First-principles data

r2SCAN meta-GGA run on monoclinic Au₇Zn₅ in C2/m, monoclinic finished: worst-axis resistivity scaling figure of merit ρ_0 × λ = 12.9 ×10⁻¹⁶ Ω m²
r2SCAN+rVV10 run on orthorhombic BaAg₂GaSe₄ in I222, orthorhombic finished: worst-axis resistivity scaling figure of merit ρ_0 × λ = 52.4 ×10⁻¹⁶ Ω m²